First-principles data

| Crystal | Functional | Remark | Result |
|---|---|---|---|
| monoclinic Co2Al9(101)/cubic Nb3Au(111) interface | r2SCAN+rVV10 | - | work of separation 3.99 J/m^2; shortest interatomic distance across the interface 2.42 angstrom; Φ(film) − Φ(substrate) 0.26 eV |
| orthorhombic Sr2Sn(100)/orthorhombic Si2N2O(110) interface | r2SCAN+rVV10 | - | work of separation 2.33 J/m^2; shortest interatomic distance across the interface 2.56 angstrom; interface dipole -1.94 eV |
| hexagonal Mg(0001)/cubic Fe(111) interface | r2SCAN+rVV10 | - | work of separation 2.55 J/m^2; shortest interatomic distance across the interface 2.58 angstrom; Φ(film) − Φ(substrate) 0.01 eV |
| orthorhombic Cu2GeTe3(010)/monoclinic TiS3(001) interface | r2SCAN+rVV10 | this method failed a lab check: work of separation | work of separation 0.27 J/m^2 |
| cubic NiAl(110)/hexagonal Ho(0001) interface | r2SCAN+rVV10 | - | work of separation 3.00 J/m^2; shortest interatomic distance across the interface 2.68 angstrom; Φ(film) − Φ(substrate) 1.52 eV |
| YTaO4(010) covered by Co(0001) | r2SCAN+rVV10 | this method failed a lab check: a work of adhesion's change between two substrates | work of separation 0.86 J/m^2; effective work of adhesion min(W_sep, 2γ_metal) 0.86 J/m^2; Young's contact angle 131 ° |
| tetragonal zirconia-structured ZrO2(001) covered by Ba(110) | r2SCAN+rVV10 | this method failed its lab check | work of separation 1.21 J/m^2; effective work of adhesion min(W_sep, 2γ_metal) 0.80 J/m^2; Young's contact angle 0 ° |
| Si-terminated Mo3Si(110) covered by Sb(0001) | r2SCAN+rVV10 | - | work of separation 1.24 J/m^2; effective work of adhesion min(W_sep, 2γ_metal) 0.60 J/m^2; Young's contact angle 0 °; separation between the metal and substrate slabs 2.08 angstrom |
| LaAlO3(11−20) covered by Au(001) | r2SCAN+rVV10 | this method failed a lab check: a work of adhesion's change between two substrates | work of separation 0.94 J/m^2; effective work of adhesion min(W_sep, 2γ_metal) 0.94 J/m^2; Young's contact angle 109 ° |
| triclinic In4Sn3O12(001)/orthorhombic SrH2(100) interface | r2SCAN+rVV10 | - | work of separation 1.50 J/m^2; shortest interatomic distance across the interface 1.75 angstrom; interface dipole 0.41 eV |
| Fm-3m NdSb(100) on P4/nmm TmOI(001) | r2SCAN+rVV10 | this method failed a lab check: work of separation | work of separation 0.26 J/m^2 |
| trigonal Si3N4(10-10)/cubic Gd2O3(110) interface | r2SCAN+rVV10 | - | work of separation 2.80 J/m^2; shortest interatomic distance across the interface 1.62 angstrom; interface dipole 2.34 eV |